Relaxed structures from a DFT study of Ti substituting for Al at the coincidence interface of RuAl(110) with Ti-terminated TiN(111)

They can include metastable forms and reference structures, such as a clean host or a free molecule. Learned potentials proposed many of the starting structures, and made any amorphous part.

A periodic cell (Al77N63Ru78Ti85), relaxed in r2SCAN with the first 68 atoms held:
303
Lattice="-2.9827 8.4365 0 -17.8964 -4.2182 0 0.049 0.2962 22.4024" pbc="T T T"
N -12.57 -0.913 18.349
N -15.535 -0.338 18.343
N -14.607 4.693 18.337
N -14.542 -3.151 18.364
N -17.485 -2.55 18.403
N -9.612 -1.518 18.416
N -18.515 0.248 18.357
N -7.617 0.705 18.439
N -10.617 1.309 18.4
N -13.598 1.882 18.378
N -16.556 2.457 18.387
N -19.497 3.048 18.406
N -8.658 3.514 18.415
N -11.647 4.104 18.364
N -3.623 5.074 18.389
N -6.622 5.694 18.447
N -4.571 7.875 18.431
N -4.587 0.071 18.464
N -2.596 2.283 18.455
N -5.631 2.909 18.454
N -9.627 6.313 18.472
Ti -12.896 -2.577 19.523
Ti -15.791 -1.997 19.533
Ti -11.995 2.434 19.497
Ti -0.883 2.808 19.515
Ti -14.958 3.036 19.514
Ti -12.997 5.222 19.54
Ti -4.922 6.165 19.546
Ti -7.98 -0.923 19.558
Ti -10.929 -0.317 19.562
Ti -13.887 0.222 19.587
Ti -2.849 0.608 19.623
Ti -16.855 0.752 19.596
Ti -5.904 1.201 19.615
Ti -8.972 1.828 19.593
Ti -3.946 3.429 19.582
Ti -17.883 3.623 19.553
Ti -7.011 4.033 19.61
Ti -10.038 4.619 19.611
Ti -1.94 5.539 19.564
Ti -7.95 6.827 19.589
Ti -2.895 8.449 19.572
Ru -15.34 4.634 21.64
Ru -18.453 4.808 21.649
Ru -12.335 0.42 21.672
Ru -9.36 0.365 21.673
Ru -15.378 0.53 21.69
Ru -18.414 0.641 21.697
Ru -0.652 0.641 21.748
Ru -12.19 4.625 21.726
Ru -3.452 4.836 21.716
Ru -6.486 0.363 21.788
Ru -9.165 4.659 21.817
Ru -6.302 4.822 21.774
Al -10.859 -1.746 21.929
Al -13.932 -1.593 21.899
Al -17.003 -1.483 21.92
Ru -3.638 0.549 21.852
Al -13.752 2.548 21.922
Al -10.732 2.527 21.921
Al -16.845 2.63 21.941
Al -7.798 2.546 21.99
Al -4.996 2.647 22.024
Al -2.088 2.718 21.974
Al -19.919 2.755 21.967
Al -10.791 6.669 22.092
Al -4.99 6.977 22.1
Al -7.888 6.814 22.215
Al -16.953 -3.95 1.532
Ru -15.446 -1.879 1.533
Ru -12.424 -1.935 1.526
Al -16.936 0.246 1.505
Al -13.908 0.188 1.491
Al -10.91 0.158 1.508
Ru -15.399 2.308 1.541
Al -16.917 4.435 1.488
Al -13.89 4.38 1.503
Al -2.029 4.484 1.543
Ru -9.433 -1.961 1.596
Ru -18.443 -1.84 1.586
Al -7.958 0.175 1.601
Al -2.044 0.269 1.624
Ru -12.385 2.272 1.555
Ru -9.415 2.279 1.598
Ru -6.463 2.312 1.644
Ru -18.425 2.363 1.56
Ru -3.51 2.356 1.631
Al -10.885 4.366 1.599
Al -4.967 4.453 1.623
Ru -3.504 6.6 1.632
Al -5.015 0.219 1.679
Al -7.903 4.406 1.666
Ru -9.442 6.494 1.73
Ru -6.459 6.567 1.735
Al -13.923 -1.904 3.644
Ru -18.418 0.225 3.644
Ru -15.423 0.209 3.604
Ru -12.419 0.195 3.613
Ru -18.403 4.439 3.632
Ru -15.413 4.418 3.618
Al -16.919 -1.89 3.678
Al -10.936 -1.913 3.683
Ru -9.445 0.197 3.672
Ru -6.478 0.203 3.747
Ru -0.505 0.234 3.691
Al -19.893 2.336 3.722
Al -16.917 2.322 3.659
Al -13.918 2.306 3.657
Al -10.925 2.308 3.705
Al -2.009 2.331 3.741
Ru -12.433 4.404 3.663
Ru -9.442 4.417 3.736
Ru -3.484 4.444 3.708
Ru -3.491 0.222 3.755
Al -7.953 2.315 3.761
Al -4.979 2.326 3.778
Ru -6.454 4.434 3.754
Al -10.972 6.524 3.758
Al -7.956 6.539 3.82
Al -4.946 6.552 3.788
Al -16.919 0.196 5.702
Al -13.93 0.21 5.673
Al -10.93 0.226 5.732
Al -16.905 4.421 5.733
Ru -18.389 -1.919 5.819
Ru -15.409 -1.913 5.759
Ru -12.427 -1.893 5.764
Ru -9.457 -1.881 5.838
Al -7.974 0.234 5.825
Al -1.974 0.206 5.831
Ru -18.396 2.301 5.803
Ru -15.429 2.315 5.759
Ru -12.447 2.333 5.776
Ru -9.458 2.349 5.847
Al -19.876 4.415 5.773
Al -13.931 4.435 5.751
Al -10.968 4.44 5.802
Al -1.99 4.41 5.792
Al -4.978 0.217 5.867
Ru -6.472 2.331 5.896
Ru -3.478 2.305 5.882
Al -7.968 4.444 5.857
Al -4.96 4.419 5.851
Ru -6.448 6.54 5.878
Ru -3.468 6.523 5.87
Ru -9.478 6.555 5.872
Al -13.887 -1.913 7.835
Ru -15.424 0.179 7.772
Ru -12.449 0.247 7.776
Al -13.982 2.341 7.848
Al -16.857 -1.96 7.89
Al -10.946 -1.865 7.91
Ru -0.462 0.149 7.928
Ru -18.37 0.153 7.877
Ru -9.473 0.272 7.91
Al -16.914 2.297 7.891
Al -11.013 2.368 7.91
Ru -18.374 4.391 7.88
Ru -15.421 4.435 7.867
Ru -12.466 4.471 7.912
Ru -3.442 0.203 7.986
Ru -6.488 0.266 7.986
Al -19.851 2.264 7.973
Al -4.953 2.309 8.027
Al -1.935 2.278 7.979
Al -8.011 2.371 8.009
Ru -6.479 4.421 7.975
Ru -3.459 4.388 7.954
Ru -9.514 4.464 7.962
Al -4.958 6.497 8.008
Al -10.971 6.596 8.003
Ti -7.97 6.56 7.955
Al -13.948 0.226 9.699
Al -16.84 0.064 9.819
Al -11.047 0.371 9.818
Al -19.748 4.323 9.942
Al -1.915 4.291 9.949
Al -16.837 4.394 9.891
Al -14.033 4.496 9.922
Al -1.842 0.088 10.006
Al -4.922 0.197 10.023
Al -8.001 0.358 9.991
Al -4.986 4.412 9.98
Al -11.113 4.517 10.003
Al -8.09 4.498 9.999
Ru -15.213 -1.947 10.062
Ru -12.367 -1.76 10.123
Ru -15.529 2.22 10.141
Ru -12.671 2.38 10.096
Ru -18.201 -2.033 10.168
Ru -9.493 -1.753 10.244
Ru -18.379 2.207 10.199
Ru -9.653 2.419 10.187
Ru -3.421 6.401 10.222
Ru -6.451 6.508 10.235
Ru -3.38 2.235 10.268
Ru -6.499 2.411 10.272
Ru -9.514 6.628 10.251
Ti -12.953 -2.582 12.299
Ti -16.007 -1.989 12.292
Ti -13.888 0.23 12.324
Ti -11.799 2.437 12.304
Ti -1.044 2.825 12.343
Ti -14.827 3.023 12.305
Ti -17.894 3.628 12.333
Ti -12.867 5.229 12.321
Ti -4.978 6.303 12.329
Ti -7.949 6.834 12.334
Ti -7.927 -1.062 12.359
Ti -10.874 -0.455 12.356
Ti -3.061 0.614 12.383
Ti -16.917 0.892 12.368
Ti -5.956 1.196 12.392
Ti -8.838 1.836 12.376
Ti -3.955 3.429 12.366
Ti -6.879 4.021 12.402
Ti -9.842 4.621 12.421
Ti -2.001 5.734 12.351
Ti -3.058 8.465 12.402
N -12.211 0.743 13.442
N -11.239 -2.084 13.475
N -14.269 -1.45 13.451
N -17.266 -0.819 13.485
N -9.242 0.138 13.5
N -1.369 1.169 13.514
N -15.216 1.362 13.468
N -18.215 1.982 13.526
N -13.18 3.541 13.498
N -2.339 4.007 13.509
N -16.208 4.147 13.459
N -5.281 4.597 13.53
N -19.242 4.774 13.461
N -8.238 5.174 13.539
N -11.221 5.746 13.517
N -6.284 -0.469 13.568
N -4.312 1.768 13.552
N -7.229 2.363 13.579
N -10.19 2.952 13.551
N -3.323 6.807 13.561
N -6.302 7.393 13.576
Ti -14.587 -3.134 14.643
Ti -17.564 -2.52 14.688
Ti -9.575 -1.544 14.702
Ti -12.573 -0.931 14.673
Ti -15.573 -0.321 14.668
Ti -18.568 0.301 14.702
Ti -7.614 0.677 14.744
Ti -10.569 1.275 14.691
Ti -13.542 1.862 14.656
Ti -2.643 2.297 14.722
Ti -16.534 2.492 14.677
Ti -19.525 3.115 14.708
Ti -11.566 4.093 14.725
Ti -14.568 4.7 14.673
Ti -3.638 5.133 14.72
Ti -6.615 5.709 14.729
Ti -9.577 6.295 14.735
Ti -4.633 7.932 14.75
Ti -4.641 0.085 14.773
Ti -5.607 2.893 14.761
Ti -8.572 3.498 14.767
N -12.906 -2.605 15.907
N -15.884 -2.004 15.922
N -10.922 -0.391 15.934
N -13.902 0.207 15.909
N -16.88 0.807 15.927
N -11.913 2.414 15.934
N -14.895 3.013 15.915
N -17.874 3.626 15.932
N -12.91 5.235 15.936
N -7.934 -0.99 15.981
N -2.971 0.624 15.994
N -5.948 1.225 16.008
N -8.928 1.82 15.979
N -0.977 2.823 15.956
N -3.964 3.43 15.984
N -6.943 4.042 16.001
N -9.926 4.641 15.982
N -1.97 5.637 15.958
N -4.957 6.249 15.989
N -7.935 6.849 16.007
N -2.964 8.452 15.961
Ti -14.213 -1.466 17.144
Ti -13.266 3.557 17.149
Ti -11.241 -2.057 17.171
Ti -17.205 -0.875 17.168
Ti -6.282 -0.45 17.242
Ti -9.281 0.164 17.214
Ti -12.26 0.759 17.183
Ti -1.291 1.14 17.228
Ti -15.222 1.345 17.19
Ti -18.197 1.922 17.198
Ti -7.271 2.356 17.241
Ti -10.273 2.963 17.191
Ti -2.312 3.941 17.208
Ti -16.231 4.162 17.155
Ti -5.304 4.565 17.238
Ti -19.194 4.759 17.194
Ti -11.269 5.78 17.224
Ti -3.27 6.755 17.214
Ti -6.265 7.378 17.248
Ti -4.267 1.754 17.272
Ti -8.296 5.193 17.259

A periodic cell (Al77N63Ru78Ti85), relaxed in r2SCAN with the first 68 atoms held:
303
Lattice="-2.9827 8.4365 0 -17.8964 -4.2182 0 0.049 0.2962 22.4024" pbc="T T T"
N -12.57 -0.913 18.349
N -15.535 -0.338 18.343
N -14.607 4.693 18.337
N -14.542 -3.151 18.364
N -17.485 -2.55 18.403
N -9.612 -1.518 18.416
N -18.515 0.248 18.357
N -7.617 0.705 18.439
N -10.617 1.309 18.4
N -13.598 1.882 18.378
N -16.556 2.457 18.387
N -19.497 3.048 18.406
N -8.658 3.514 18.415
N -11.647 4.104 18.364
N -3.623 5.074 18.389
N -6.622 5.694 18.447
N -4.571 7.875 18.431
N -4.587 0.071 18.464
N -2.596 2.283 18.455
N -5.631 2.909 18.454
N -9.627 6.313 18.472
Ti -12.896 -2.577 19.523
Ti -15.791 -1.997 19.533
Ti -11.995 2.434 19.497
Ti -0.883 2.808 19.515
Ti -14.958 3.036 19.514
Ti -12.997 5.222 19.54
Ti -4.922 6.165 19.546
Ti -7.98 -0.923 19.558
Ti -10.929 -0.317 19.562
Ti -13.887 0.222 19.587
Ti -2.849 0.608 19.623
Ti -16.855 0.752 19.596
Ti -5.904 1.201 19.615
Ti -8.972 1.828 19.593
Ti -3.946 3.429 19.582
Ti -17.883 3.623 19.553
Ti -7.011 4.033 19.61
Ti -10.038 4.619 19.611
Ti -1.94 5.539 19.564
Ti -7.95 6.827 19.589
Ti -2.895 8.449 19.572
Ru -15.34 4.634 21.64
Ru -18.453 4.808 21.649
Ru -12.335 0.42 21.672
Ru -9.36 0.365 21.673
Ru -15.378 0.53 21.69
Ru -18.414 0.641 21.697
Ru -0.652 0.641 21.748
Ru -12.19 4.625 21.726
Ru -3.452 4.836 21.716
Ru -6.486 0.363 21.788
Ru -9.165 4.659 21.817
Ru -6.302 4.822 21.774
Al -10.859 -1.746 21.929
Al -13.932 -1.593 21.899
Al -17.003 -1.483 21.92
Ru -3.638 0.549 21.852
Al -13.752 2.548 21.922
Al -10.732 2.527 21.921
Al -16.845 2.63 21.941
Al -7.798 2.546 21.99
Al -4.996 2.647 22.024
Al -2.088 2.718 21.974
Al -19.919 2.755 21.967
Al -10.791 6.669 22.092
Al -4.99 6.977 22.1
Al -7.888 6.814 22.215
Al -16.953 -3.952 1.534
Ru -15.446 -1.879 1.533
Ru -12.423 -1.935 1.526
Al -16.933 0.245 1.506
Al -13.909 0.187 1.491
Al -10.907 0.156 1.508
Ru -15.398 2.309 1.541
Al -16.916 4.436 1.487
Al -13.889 4.38 1.504
Al -2.03 4.483 1.543
Ru -9.429 -1.963 1.602
Ru -18.443 -1.841 1.586
Al -7.958 0.175 1.6
Al -2.044 0.268 1.626
Ru -12.385 2.272 1.555
Ru -9.415 2.278 1.599
Ru -6.463 2.312 1.644
Ru -18.421 2.362 1.554
Ru -3.51 2.355 1.632
Al -10.885 4.365 1.598
Al -4.968 4.453 1.624
Ru -3.507 6.599 1.633
Al -5.016 0.219 1.678
Al -7.902 4.406 1.663
Ru -9.445 6.494 1.728
Ru -6.461 6.567 1.736
Al -13.922 -1.904 3.643
Ru -18.416 0.222 3.643
Ru -15.422 0.208 3.606
Ru -12.418 0.195 3.612
Ru -18.399 4.44 3.631
Ru -15.412 4.418 3.619
Al -16.919 -1.892 3.678
Al -10.936 -1.914 3.682
Ru -9.442 0.194 3.673
Ru -6.478 0.205 3.745
Ru -0.508 0.228 3.697
Al -19.876 2.336 3.701
Al -16.917 2.321 3.66
Al -13.917 2.306 3.657
Al -10.925 2.305 3.705
Al -2.008 2.33 3.741
Ru -12.429 4.405 3.665
Ru -9.444 4.411 3.731
Ru -3.484 4.446 3.71
Ru -3.493 0.221 3.756
Al -7.952 2.314 3.762
Al -4.978 2.325 3.778
Ru -6.456 4.435 3.755
Al -10.953 6.524 3.779
Al -7.975 6.537 3.815
Al -4.962 6.55 3.792
Al -16.92 0.194 5.705
Al -13.927 0.208 5.673
Al -10.93 0.223 5.729
Al -16.905 4.419 5.734
Al -13.931 4.433 5.75
Ru -18.388 -1.927 5.821
Ru -15.405 -1.913 5.758
Ru -12.425 -1.894 5.764
Ru -9.46 -1.883 5.836
Al -7.965 0.226 5.829
Al -1.98 0.196 5.84
Ru -18.399 2.299 5.805
Ru -15.427 2.314 5.759
Ru -12.443 2.333 5.777
Ru -9.458 2.34 5.845
Al -19.868 4.417 5.771
Al -10.959 4.442 5.806
Al -1.981 4.401 5.789
Ru -3.449 6.52 5.841
Al -4.986 0.221 5.867
Ru -6.473 2.335 5.894
Ru -3.48 2.307 5.884
Al -7.976 4.436 5.851
Al -4.966 4.423 5.851
Ru -6.477 6.538 5.878
Ru -9.462 6.553 5.9
Al -13.885 -1.909 7.834
Ru -15.419 0.185 7.774
Ru -12.443 0.253 7.774
Al -13.98 2.344 7.848
Al -16.843 -1.946 7.889
Al -10.946 -1.867 7.909
Ru -18.375 0.148 7.88
Ru -0.444 0.163 7.936
Ru -9.477 0.267 7.908
Al -16.914 2.294 7.893
Al -10.999 2.383 7.911
Ru -18.376 4.388 7.882
Ru -15.421 4.435 7.867
Ru -12.468 4.469 7.911
Ti -4.957 6.504 7.935
Ru -6.479 0.246 7.988
Ru -3.464 0.209 7.985
Al -19.857 2.258 7.971
Al -4.981 2.317 8.027
Al -1.934 2.258 7.982
Al -8.01 2.353 8.006
Ru -6.499 4.427 7.976
Ru -3.449 4.367 7.954
Ru -9.496 4.479 7.957
Al -10.978 6.591 8.005
Al -7.969 6.566 8.022
Al -13.943 0.228 9.699
Al -16.84 0.064 9.82
Al -11.046 0.373 9.819
Al -16.836 4.394 9.891
Al -14.033 4.497 9.923
Al -1.847 0.088 10.006
Al -4.93 0.206 10.024
Al -7.996 0.355 9.985
Al -19.737 4.322 9.954
Al -1.909 4.286 9.957
Al -4.995 4.421 9.979
Al -11.103 4.517 9.993
Al -8.093 4.499 10.001
Ru -15.209 -1.944 10.064
Ru -12.366 -1.759 10.123
Ru -15.529 2.22 10.142
Ru -12.668 2.383 10.095
Ru -18.196 -2.038 10.17
Ru -9.493 -1.756 10.241
Ru -18.38 2.204 10.201
Ru -9.648 2.416 10.187
Ru -3.412 6.397 10.225
Ru -6.469 6.522 10.235
Ru -9.503 6.626 10.248
Ru -3.385 2.239 10.266
Ru -6.503 2.417 10.274
Ti -12.952 -2.582 12.299
Ti -16.006 -1.988 12.293
Ti -13.889 0.23 12.324
Ti -11.798 2.437 12.304
Ti -1.045 2.825 12.346
Ti -14.825 3.023 12.305
Ti -17.894 3.628 12.335
Ti -12.866 5.228 12.32
Ti -4.982 6.304 12.325
Ti -7.954 6.834 12.338
Ti -7.925 -1.064 12.354
Ti -10.874 -0.456 12.356
Ti -3.066 0.615 12.384
Ti -16.916 0.892 12.369
Ti -5.957 1.198 12.397
Ti -8.838 1.834 12.375
Ti -3.953 3.434 12.362
Ti -6.879 4.022 12.403
Ti -9.843 4.623 12.418
Ti -1.997 5.735 12.356
Ti -3.058 8.467 12.406
N -12.211 0.742 13.441
N -16.259 -3.662 13.463
N -11.238 -2.085 13.475
N -14.268 -1.45 13.451
N -17.266 -0.818 13.485
N -9.242 0.137 13.498
N -1.371 1.17 13.515
N -15.215 1.362 13.468
N -18.214 1.982 13.528
N -10.19 2.952 13.549
N -13.179 3.541 13.498
N -2.34 4.009 13.51
N -16.207 4.147 13.46
N -5.281 4.598 13.53
N -8.24 5.173 13.541
N -11.22 5.747 13.515
N -6.285 -0.468 13.568
N -4.312 1.77 13.554
N -7.23 2.364 13.579
N -3.323 6.808 13.561
N -6.303 7.392 13.577
Ti -14.587 -3.134 14.643
Ti -17.563 -2.52 14.689
Ti -9.575 -1.545 14.7
Ti -12.573 -0.93 14.673
Ti -15.572 -0.321 14.669
Ti -18.566 0.301 14.704
Ti -7.614 0.676 14.744
Ti -10.569 1.275 14.69
Ti -13.541 1.863 14.656
Ti -2.644 2.297 14.723
Ti -16.533 2.492 14.677
Ti -19.525 3.116 14.709
Ti -11.566 4.093 14.724
Ti -14.567 4.7 14.673
Ti -3.64 5.134 14.719
Ti -6.616 5.71 14.729
Ti -9.579 6.297 14.735
Ti -4.642 0.085 14.773
Ti -5.606 2.894 14.761
Ti -8.572 3.498 14.766
Ti -4.633 7.932 14.75
N -12.906 -2.605 15.907
N -15.883 -2.003 15.923
N -10.921 -0.391 15.934
N -13.902 0.207 15.909
N -16.88 0.807 15.928
N -11.912 2.414 15.934
N -14.894 3.014 15.915
N -17.873 3.626 15.932
N -12.91 5.235 15.936
N -7.934 -0.99 15.981
N -2.971 0.624 15.995
N -5.949 1.225 16.008
N -8.929 1.82 15.979
N -0.977 2.823 15.956
N -3.964 3.431 15.984
N -6.943 4.042 16.001
N -9.926 4.641 15.981
N -1.97 5.637 15.959
N -4.957 6.249 15.99
N -7.936 6.849 16.007
N -2.964 8.452 15.962
Ti -14.213 -1.465 17.144
Ti -13.266 3.557 17.149
Ti -11.241 -2.057 17.171
Ti -17.206 -0.875 17.168
Ti -6.282 -0.45 17.242
Ti -9.281 0.164 17.214
Ti -12.26 0.759 17.183
Ti -1.291 1.14 17.229
Ti -15.222 1.345 17.189
Ti -18.197 1.922 17.198
Ti -7.271 2.356 17.241
Ti -10.273 2.962 17.19
Ti -2.313 3.941 17.208
Ti -16.231 4.163 17.155
Ti -5.304 4.565 17.238
Ti -19.193 4.759 17.194
Ti -11.269 5.78 17.224
Ti -3.269 6.755 17.215
Ti -6.265 7.378 17.247
Ti -4.267 1.754 17.272
Ti -8.296 5.193 17.259

A periodic cell (Al77N63Ru78Ti85), relaxed in r2SCAN with the first 68 atoms held:
303
Lattice="-2.9827 8.4365 0 -17.8964 -4.2182 0 0.049 0.2962 22.4024" pbc="T T T"
N -12.57 -0.913 18.349
N -15.535 -0.338 18.343
N -14.607 4.693 18.337
N -14.542 -3.151 18.364
N -17.485 -2.55 18.403
N -9.612 -1.518 18.416
N -18.515 0.248 18.357
N -7.617 0.705 18.439
N -10.617 1.309 18.4
N -13.598 1.882 18.378
N -16.556 2.457 18.387
N -19.497 3.048 18.406
N -8.658 3.514 18.415
N -11.647 4.104 18.364
N -3.623 5.074 18.389
N -6.622 5.694 18.447
N -4.571 7.875 18.431
N -4.587 0.071 18.464
N -2.596 2.283 18.455
N -5.631 2.909 18.454
N -9.627 6.313 18.472
Ti -12.896 -2.577 19.523
Ti -15.791 -1.997 19.533
Ti -11.995 2.434 19.497
Ti -0.883 2.808 19.515
Ti -14.958 3.036 19.514
Ti -12.997 5.222 19.54
Ti -4.922 6.165 19.546
Ti -7.98 -0.923 19.558
Ti -10.929 -0.317 19.562
Ti -13.887 0.222 19.587
Ti -2.849 0.608 19.623
Ti -16.855 0.752 19.596
Ti -5.904 1.201 19.615
Ti -8.972 1.828 19.593
Ti -3.946 3.429 19.582
Ti -17.883 3.623 19.553
Ti -7.011 4.033 19.61
Ti -10.038 4.619 19.611
Ti -1.94 5.539 19.564
Ti -7.95 6.827 19.589
Ti -2.895 8.449 19.572
Ru -15.34 4.634 21.64
Ru -18.453 4.808 21.649
Ru -12.335 0.42 21.672
Ru -9.36 0.365 21.673
Ru -15.378 0.53 21.69
Ru -18.414 0.641 21.697
Ru -0.652 0.641 21.748
Ru -12.19 4.625 21.726
Ru -3.452 4.836 21.716
Ru -6.486 0.363 21.788
Ru -9.165 4.659 21.817
Ru -6.302 4.822 21.774
Al -10.859 -1.746 21.929
Al -13.932 -1.593 21.899
Al -17.003 -1.483 21.92
Ru -3.638 0.549 21.852
Al -13.752 2.548 21.922
Al -10.732 2.527 21.921
Al -16.845 2.63 21.941
Al -7.798 2.546 21.99
Al -4.996 2.647 22.024
Al -2.088 2.718 21.974
Al -19.919 2.755 21.967
Al -10.791 6.669 22.092
Al -4.99 6.977 22.1
Al -7.888 6.814 22.215
Al -16.954 -3.95 1.533
Ru -15.446 -1.878 1.534
Ru -12.423 -1.934 1.526
Al -16.934 0.247 1.506
Al -13.909 0.188 1.491
Al -10.907 0.158 1.51
Ru -15.398 2.309 1.541
Ru -12.388 2.273 1.549
Al -16.916 4.436 1.489
Al -13.891 4.382 1.503
Al -2.03 4.486 1.542
Ru -9.429 -1.961 1.601
Ru -18.443 -1.839 1.587
Al -7.957 0.176 1.603
Al -2.043 0.27 1.624
Ru -9.415 2.28 1.595
Ru -6.462 2.313 1.641
Ru -18.425 2.364 1.56
Ru -3.506 2.357 1.627
Al -10.885 4.367 1.598
Al -4.966 4.454 1.622
Ru -3.508 6.602 1.638
Al -5.016 0.22 1.678
Al -7.901 4.407 1.664
Ru -9.441 6.495 1.734
Ru -6.46 6.568 1.739
Al -13.922 -1.902 3.644
Ru -18.418 0.227 3.645
Ru -15.422 0.211 3.606
Ru -12.421 0.195 3.613
Ru -18.402 4.441 3.632
Ru -15.412 4.42 3.619
Al -16.919 -1.888 3.678
Al -10.935 -1.91 3.683
Ru -9.441 0.199 3.678
Ru -6.476 0.21 3.749
Ru -0.508 0.234 3.694
Al -19.892 2.34 3.722
Al -16.915 2.325 3.66
Al -13.915 2.309 3.657
Al -10.939 2.307 3.684
Al -7.954 2.316 3.745
Al -2.009 2.334 3.741
Ru -12.431 4.409 3.662
Ru -9.442 4.415 3.733
Ru -3.483 4.451 3.707
Ru -3.491 0.226 3.752
Al -4.962 2.331 3.757
Ru -6.454 4.433 3.753
Al -10.954 6.527 3.779
Al -7.956 6.542 3.836
Al -4.964 6.554 3.809
Al -16.92 0.199 5.703
Al -13.926 0.213 5.676
Al -10.935 0.224 5.731
Al -16.904 4.424 5.732
Ru -18.391 -1.918 5.819
Ru -15.407 -1.909 5.759
Ru -12.427 -1.891 5.764
Ru -9.46 -1.873 5.839
Al -7.965 0.234 5.838
Al -1.982 0.203 5.836
Ru -18.397 2.304 5.804
Ru -15.429 2.318 5.759
Ru -12.44 2.338 5.779
Ru -9.471 2.348 5.82
Al -19.873 4.42 5.772
Al -13.93 4.438 5.752
Al -4.958 4.433 5.849
Al -1.992 4.413 5.792
Al -10.968 4.453 5.803
Al -4.972 0.211 5.869
Ru -6.455 2.333 5.864
Ru -3.483 2.311 5.881
Al -7.968 4.444 5.852
Ru -6.461 6.537 5.907
Ru -3.462 6.528 5.867
Ru -9.464 6.556 5.9
Al -13.884 -1.903 7.834
Ru -15.423 0.185 7.773
Ru -12.441 0.261 7.779
Al -13.983 2.346 7.849
Al -16.853 -1.952 7.89
Al -10.956 -1.872 7.908
Ru -18.375 0.151 7.875
Ru -0.453 0.16 7.928
Ru -9.487 0.266 7.921
Al -16.917 2.296 7.891
Al -10.994 2.389 7.914
Ti -7.987 2.373 7.939
Ru -18.373 4.395 7.88
Ru -15.424 4.435 7.868
Ru -12.468 4.473 7.915
Ru -6.467 0.229 7.992
Ru -3.453 0.195 7.982
Al -19.853 2.266 7.97
Al -4.972 2.311 8.021
Al -1.946 2.268 7.981
Ru -3.461 4.387 7.953
Ru -9.509 4.494 7.958
Ru -6.474 4.456 7.974
Al -4.937 6.518 8.006
Al -10.988 6.601 8.005
Al -7.964 6.559 8.023
Al -13.946 0.235 9.698
Al -16.843 0.068 9.818
Al -11.056 0.385 9.834
Al -19.744 4.33 9.943
Al -1.917 4.293 9.947
Al -16.839 4.399 9.893
Al -14.037 4.504 9.925
Al -1.848 0.096 9.997
Al -4.911 0.203 10.027
Al -7.992 0.367 9.994
Al -4.984 4.419 9.982
Al -11.11 4.529 10.002
Al -8.086 4.496 9.997
Ru -15.211 -1.939 10.062
Ru -12.368 -1.754 10.125
Ru -15.534 2.224 10.142
Ru -12.673 2.393 10.1
Ru -18.199 -2.029 10.167
Ru -9.494 -1.744 10.241
Ru -18.382 2.209 10.199
Ru -9.659 2.43 10.2
Ru -3.419 6.409 10.218
Ru -6.454 6.515 10.226
Ru -9.499 6.632 10.241
Ru -3.383 2.242 10.269
Ru -6.475 2.41 10.279
Ti -12.952 -2.584 12.3
Ti -16.006 -1.99 12.292
Ti -13.887 0.229 12.324
Ti -11.801 2.435 12.309
Ti -1.045 2.824 12.343
Ti -14.827 3.022 12.304
Ti -17.894 3.627 12.334
Ti -12.868 5.225 12.325
Ti -4.983 6.303 12.32
Ti -7.952 6.83 12.33
Ti -7.924 -1.067 12.352
Ti -10.874 -0.458 12.36
Ti -3.063 0.613 12.384
Ti -16.917 0.891 12.368
Ti -5.958 1.191 12.395
Ti -8.84 1.829 12.382
Ti -3.954 3.429 12.366
Ti -6.877 4.018 12.405
Ti -9.845 4.619 12.421
Ti -2.001 5.735 12.35
Ti -3.059 8.465 12.401
N -12.211 0.741 13.445
N -11.238 -2.087 13.476
N -14.269 -1.451 13.451
N -17.266 -0.819 13.484
N -9.243 0.133 13.502
N -1.37 1.169 13.513
N -15.215 1.361 13.468
N -18.215 1.981 13.526
N -13.18 3.54 13.5
N -2.34 4.008 13.509
N -16.208 4.146 13.46
N -5.281 4.596 13.53
N -19.243 4.773 13.461
N -8.239 5.171 13.537
N -11.221 5.744 13.516
N -6.285 -0.471 13.568
N -4.312 1.767 13.553
N -7.23 2.361 13.579
N -10.189 2.949 13.552
N -3.323 6.807 13.559
N -6.302 7.391 13.574
Ti -14.588 -3.135 14.643
Ti -17.564 -2.521 14.687
Ti -9.574 -1.547 14.701
Ti -12.574 -0.932 14.674
Ti -15.573 -0.322 14.668
Ti -18.568 0.301 14.702
Ti -7.614 0.675 14.746
Ti -10.57 1.274 14.695
Ti -13.543 1.862 14.657
Ti -2.643 2.296 14.723
Ti -16.534 2.491 14.677
Ti -19.525 3.115 14.707
Ti -11.565 4.091 14.726
Ti -14.568 4.699 14.674
Ti -3.641 5.133 14.718
Ti -6.615 5.709 14.727
Ti -9.577 6.294 14.732
Ti -4.632 7.93 14.749
Ti -4.641 0.083 14.772
Ti -5.607 2.892 14.761
Ti -8.572 3.498 14.768
N -12.907 -2.606 15.908
N -15.884 -2.004 15.922
N -10.922 -0.392 15.935
N -13.903 0.206 15.91
N -16.88 0.807 15.927
N -11.913 2.413 15.935
N -14.895 3.012 15.916
N -17.874 3.625 15.932
N -12.91 5.234 15.937
N -7.934 -0.991 15.981
N -2.971 0.623 15.994
N -5.949 1.224 16.008
N -8.928 1.819 15.98
N -0.976 2.822 15.955
N -3.963 3.43 15.984
N -6.943 4.042 16.001
N -9.926 4.641 15.982
N -1.971 5.637 15.958
N -4.957 6.249 15.988
N -7.936 6.848 16.006
N -2.964 8.451 15.96
Ti -14.213 -1.466 17.144
Ti -13.266 3.557 17.149
Ti -11.241 -2.057 17.172
Ti -17.206 -0.876 17.168
Ti -6.282 -0.45 17.241
Ti -9.281 0.163 17.215
Ti -12.261 0.759 17.183
Ti -1.291 1.14 17.228
Ti -15.222 1.345 17.19
Ti -18.197 1.922 17.198
Ti -7.27 2.355 17.241
Ti -10.272 2.962 17.191
Ti -2.313 3.941 17.208
Ti -16.231 4.162 17.155
Ti -5.304 4.565 17.238
Ti -19.194 4.759 17.193
Ti -11.268 5.78 17.224
Ti -3.27 6.754 17.214
Ti -6.265 7.377 17.247
Ti -4.267 1.754 17.272
Ti -8.296 5.193 17.259
